Simulation summary

Compound	Space group	Case	Theory	Remark	Result
bare amorphous InGaZnO4	-	N atom (in C9H17N2Zr; bonded to 2 C and Zr, and to Zn of the surface; one of 2 alike) of reacted ZrCp(NMe2)3 (split into C9H17N2Zr (on O and Zn) and C2H6N (on Ga)), coverage 0.86 per nm²	PBEsol ΔSCF on r2SCAN+rVV10 geometries	its lab check passed, but had no case like this; one small patch, and a learned potential made the glass; other products may be lower	N 1s core ionization energy (relative to the vacuum level of the surface with no adsorbate, calibrated using one experimental peak) 404.69 eV
SiH₂I₂ on the (0001) face of low-quartz SiO₂ bearing 9.7 geminal silanol groups per nm²	-	molecular adsorption, coverage 0.70 nm⁻²	HSE06-D3//r2SCAN+rVV10	the same calculation in r2SCAN+rVV10 missed its lab check	adsorption energy, defined as E(adsorbate/surface) − E(surface) − E(free adsorbate) -0.55 eV
gaseous Mo(OMe)6	-	-	PBE0-D3(BJ)	-	shortest Mo–O bond distance between the central atom and a ligand 1.880 Å; largest Mo-O separation between central Mo and a ligand O 1.900 Å; intrinsic atomic orbital charge on the central Mo 1.89 e; Bader charge of the central Mo atom 2.90 e
amorphous Al2O3 with 7.2 OH per nm²	-	reaction O-H* + MoO2Cl2 → O-MoO2Cl* + HCl at a full inhibitor layer of (diethylamino)trimethylsilane (bound by SiMe3(NEt2) + H* → SiC3H9* + C4H11N; 2.7 per nm²), less one molecule per cell,, 1.11 nm² cell, gas at 10 Pa	transition-state theory on HSE06-D3(BJ)//r2SCAN+rVV10	not checked against measurements; one patch of a glass that a learned potential made; the slab has a lower form; with estimated vibrations	log10 of the net rate per site in s⁻¹ at 250 °C, ignoring competing reactions 1.2; log10 of the net rate per site in s⁻¹ at 400 °C, ignoring competing reactions 0.8; log10 of the net rate per site in s⁻¹ at 550 °C, ignoring competing reactions 0.5
otherwise hydrogen-covered 4H-SiC(0001)	-	reaction SiH2Cl2(g) → SiH2Cl* + Cl* (dissociative adsorption) at two neighbouring top atoms (bare Si and bare Si), 0.98 nm² slab cell	r2SCAN+rVV10	this method missed its lab check on barriers; a spin crossing wasn't calculated; its electronic state is in doubt	Ea (relative to the adsorbed state) 0.14 eV; relative energy of the transition state (zero = separated reactants) -0.15 eV; reverse reaction barrier 2.88 eV; Ea,overall (largest energy increase from any state to a later one) 0.14 eV
Pt (platinum)	Fm-3m	unsupported nanowire of diameter 0.46 nm with its axis along [110], made, periodic cell containing 3 atoms	r2SCAN on rescaled PBEsol geometries	not checked against measurements	energy per atom relative to the bulk crystal at 0 K 1.902 eV atom⁻¹; excess energy per unit nominal surface area at 0 K 2.28 J m⁻²
amorphous InZnO_x (In/Zn = 1/3)	-	Zn atom (bonded to 4 O; 2.43 Å from the defect) at interstitial H (charge -1; as a hydroxyl; nearest metals Zn at 2.2 Å, Zn at 2.4 Å, Zn at 2.4 Å, In at 2.6 Å and Zn at 2.7 Å)	LAK on r2SCAN geometries	such values missed their lab check; a learned potential made the glass; it may ionize in a larger cell; metals trap two of the electrons, and in HSE06 such forms are almost never as stable as charge +1; includes a lasting rearrangement of the glass; the sign means little, as η is near 1	electric quadrupole interaction constant C_Q(⁶⁷Zn) -16.6 MHz
Si (silicon)	-	Tiᵢ, minimum-energy geometry along the jump path	GGA-PBEsol	the same calculation in r2SCAN missed its lab check	relaxation volume in charge state +1 with the Fermi level at the valence band maximum 6.5 Å³; relaxation volume in charge state +1 with the Fermi level at the conduction band minimum 3.5 Å³
bare RuAl(110)	-	O atom (bonded to C) of intact adsorbed Co(CO)3(NO), coverage 1.00 per nm²	r2SCAN ΔSCF on r2SCAN+rVV10 geometries	not checked against measurements; at best metastable, as a reacted form is lower; a charge-transfer final state, so the main line may lie higher	O 1s binding energy plus the adsorbate-free surface's work function minus the 1s binding energy of O bonded to C in gaseous Co(CO)₃(NO) -2.89 eV; O 1s final-state shift (screening part only) vs. C-bonded O in Co(CO)₃(NO)(g), after adding the adsorbate-free surface work function -2.39 eV
CH₃ adsorbed on the Rh (211) facet	-	-	r2SCAN+rVV10//rev-vdW-DF2	the same calculation in rev-vdW-DF2 missed its lab check; the slab's lower magnetic state isn't used	energy of adsorption (negative = exothermic) -2.40 eV; energy of formation from CH₄(g) and H₂(g) -0.06 eV
free-standing rutile (P42/mnm) GeO₂(110) slab with 4 cation layers	-	lateral cell dimensions optimized, as-cut areas used, no adsorbates	r2SCAN+rVV10	this method missed its lab check	interlayer relaxation between cation layers 1 and 2 relative to the bulk (numbered from the surface, averaged over both faces) 1.0 %; interlayer relaxation between cation layers 2 and 3 relative to the bulk (numbered from the surface, averaged over both faces) 1.5 %
Ru(10-11) with one Ru atom 0.3 Å below the surface replaced by N	-	N moves off-site on relaxation	r2SCAN+rVV10 on rescaled rev-vdW-DF2 geometries	the same calculation in rev-vdW-DF2 missed its lab check on pure metals	N-on-Ru defect formation energy E_f (chemical potentials: gas-phase NH₃ − 3/2 H₂ for N, elemental solid for Ru) 1.27 eV; segregation energy relative to the equivalent site 4.4 Å below the surface (negative if this site is favored) -3.00 eV
amorphous In-Ga-Zn oxide (In:Ga:Zn = 1:1:4)	-	In atom (neighbours O at 2.09, 2.10, 2.11, 2.16 and 2.22 Å; nearest metal Zn at 2.98 Å; 4.83 Å from the defect) at an O vacancy (charge +1; the missing O was bonded to 1 Ga and 2 Zn; nearest metals Ga at 1.8 Å, Zn at 2.0 Å, Zn at 2.3 Å, Zn at 3.1 Å and Zn at 3.1 Å)	r²SCAN	a learned potential made the glass; this form is never the stable one in HSE06	l = 0 component of the spin population in the atom's PAW augmentation sphere 0.004 electrons; p component of the local spin magnetization in the PAW sphere 0.002 electrons; l = 2 spin population in the atom's PAW augmentation sphere 0.001 electrons
InP (indium phosphide)	F-43m	Fe_In at the (110) APB, with an in-plane translation away from the ideal structure, q = 0	r²SCAN	not checked against measurements; an electronic state is unsure; the reference site may not be converged; a structure wasn't relaxed in its final electronic state	E_seg at the site nearest the fault plane, negative for binding 0.070 eV; segregation energy at the lowest-energy site near the fault (negative = bound) -0.039 eV
decomposition of adsorbed Ti(CH₃C(CH₂)CH₃)F₃ to adsorbed TiF₃ and CH₃C(CH₂)CH₃ on the aluminum-terminated (110) surface of γ-TiAl	-	-	harmonic transition-state theory on RPBE//rev-vdW-DF2	-	log10 of the forward rate constant in s⁻¹ at 200 °C 1.9; log10 of the forward rate constant in s⁻¹ at 300 °C 3.7; log10 of the forward rate constant in s⁻¹ at 400 °C 5.0
hafnon (hafnium silicate)	-	Mo_{Hf}	DD-RSH-CAM	a further charge may be stable	most positive thermodynamically stable charge state 2 e